## NbSn2Se6, sheet
PBEsol results
electronic density of states near the Fermi level (within about 0.4 eV): 0.318 states/eV per atom

## hexagonal BiSnCu2 (space group P-6m2), neutral bismuth-on-copper antisite (BiCu), 32-atom cell
PBE results
electronic density of states near the Fermi level (within about 0.4 eV): 0.335 states/eV per atom